Simulation summary

AlxGa1−xN (x = 0.8125)/GaN grown on GaN(0001) / HSE06 + SOC / electron barrier from the first layer into the second -1.02 eV / theoretical first layer's gap 4.67 eV / theoretical second layer's gap 3.22 eV
CdSe1−xTex (x = 0.6875)/InSb grown on CdSe0.3125Te0.6875(110) / HSE06 + SOC (remark: this method failed a lab check: barrier for electrons) / electron barrier from the first layer into the second 0.00432 eV
InxGa1−xAs (x = 0.75)/AlAs1−xSbx (x = 0.875) grown on InAs(110) / HSE06 + SOC / electron barrier from the first layer into the second 1.42 eV / hole barrier from the first layer into the second -0.103 eV / theoretical first layer's gap 0.174 eV / theoretical second layer's gap 1.49 eV
InxGa1−xAs (x = 0.5625)/AlAs1−xSbx (x = 0.875) grown on InP(001) / HSE06 + SOC / electron barrier from the first layer into the second 0.911 eV / hole barrier from the first layer into the second -0.336 eV / theoretical first layer's gap 0.601 eV / theoretical second layer's gap 1.18 eV
InP/Ge on In0.6875Ga0.3125P(110) / HSE06 + SOC (remark: this method failed a lab check: barrier for electrons) / electron barrier from the first layer into the second -0.159 eV [measured: the interface of Ge with InP: conduction band offset = 0.04 eV (Ge's edge is the higher, (110) face, amorphous Ge on InP(110), photoemission)]
SrSnO3/PbTiO3 grown on GdScO3(001) / a dielectric-dependent hybrid + SOC (remark: this method failed a lab check: barrier for electrons) / electron barrier from the first layer into the second -0.231 eV
Si1−xGex (x = 0.40625)/Si1−xGex (x = 0.03125) grown on Si(001) / HSE06 + SOC / electron barrier from the first layer into the second -0.129 eV / hole barrier from the first layer into the second 0.396 eV / theoretical first layer's gap 0.831 eV / theoretical second layer's gap 1.10 eV
Si1−xGex (x = 0.59375)/Si1−xGex (x = 0.1875) grown on Si0.75Ge0.25(001) / HSE06 + SOC / electron barrier from the first layer into the second -0.223 eV / hole barrier from the first layer into the second 0.396 eV / theoretical first layer's gap 0.834 eV / theoretical second layer's gap 1.01 eV